First-principles data

amorphous HfO$_2$ surface at a coverage of 6.7 F atoms per nm², Hf atom (bonded to 4 N, and to F of the surface) of intact adsorbed Hf(NMe2)4, coverage 0.84 per nm²
functional: HSE06 ΔSCF on r2SCAN+rVV10 geometries
remark: its lab check passed, but had no case like this; one small patch, and a learned potential made the glass; the surface is metastable, as it has a lower form; its calibration, in a metal, may not carry over; less sure for a transition metal in a compound
core-level Hf 4f7/2 binding energy (from the vacuum level of the adsorbate-free surface, calibrated to one measured line): 21.70 eV